First-principles data

According to scalar-relativistic CCSD(T), a two-atom system of uncharged Ne and Cd in free space (lowest potential curve found, separated-atom asymptote set to zero) (remark: not checked against measurements) has an interaction energy (0.2 Å apart) of 8870.0 eV, an interaction energy (0.25 Å apart) of 5456.2 eV, an interaction energy (0.3 Å apart) of 3576.6 eV, an interaction energy (0.35 Å apart) of 2482.2 eV, an interaction energy (0.4 Å apart) of 1790.0 eV and an interaction energy (0.45 Å apart) of 1303.7 eV.